* Ni2SnRuO6 [R-3m]: r2SCAN+U+rVV10 net magnetic moment 0.00 μB per atom
* HfNbNi2 [C2/m, monoclinic]: DFT (r2SCAN) (remark: the magnetic order is undecided) net magnetic moment 0.11 μB per atom
* CoMnGaCrN4 [Pc, monoclinic]: DFT (r2SCAN) net magnetic moment 0.38 μB per atom
* NiSe4 [I4/mmm]: r2SCAN+rVV10 net magnetic moment 0.00 μB per atom